{"compound": "GaSbO4", "space_group": "I41md", "method": "HSE06", "computed least direct gap [eV]": 2.84, "computed band gap with spin-orbit coupling [eV]": 2.85}
{"compound": "RbGaAl₂As₂Te₂", "space_group": "I4̄m2", "method": "HSE06+D3", "computed least direct gap [eV]": 1.96, "computed band gap with spin-orbit coupling [eV]": 1.75, "density [g/cm³]": 4.71, "energy above competing phases [meV/atom]": 41}